Simulation summary

Crystal & Case & Method & Remark & Thermodynamic threshold energy at 0 K [eV] \\
\hline
N2⁺ + Rh + 2e⁻ fragmentation channel of gas-phase Rh(N2) under electron ionization & - & CCSD(T)//ωB97X-D3(BJ) & not checked against measurements; a ground state's spin is unsure; an atom's spin-orbit lowering may be too small & 16.37 \\
process e⁻ + SnH2(PH3) → SnH(PH3)⁻ + H (DEA, gas phase, product anion as loosely associated fragments) & - & B2GP-PLYP-D3(BJ)//ωB97X-D3(BJ) & not checked against measurements; a ground state's spin is unsure & 1.97 \\
the gas-phase dissociative electron attachment e⁻ + BH2(OSiMe3) → BH(OSiMe3)⁻ (rearranged) + H & - & CCSD(T)//ωB97X-D3(BJ) & not checked against measurements & 3.00 \\
gas-phase ion-pair formation e⁻ + SiCl2(NHMe2) → SiCl(NHMe2)⁺ + Cl⁻ + e⁻ & - & B2GP-PLYP-D3(BJ)//ωB97X-D3(BJ) & not checked against measurements & 6.77 \\
PH2⁺ + PH2 + 2e⁻ channel in electron ionization of gaseous P2H4 & parent molecule: diphosphane & r2SCAN-D4//ωB97X-D3(BJ) & not checked against measurements & 12.43 \\
the gas-phase dissociative ionization e⁻ + BH3(CO) → BH2(CO)⁺ + H + 2 e⁻ & - & ωB97M-V//ωB97X-D3(BJ) & not checked against measurements & 11.89 \\
electron-induced heterolytic cleavage GeCl4 → GeCl3⁺ + Cl⁻ in the gas phase & - & PBE0-D3(BJ)//ωB97X-D3(BJ) & not checked against measurements & 8.72 \\
ionizing electron–RuBr(CO)4 collision in the gas phase that yields the RuBr(CO)3 cation, a neutral CO fragment and 2 free electrons & - & r2SCAN-D4//ωB97X-D3(BJ) & not checked against measurements & 9.20 \\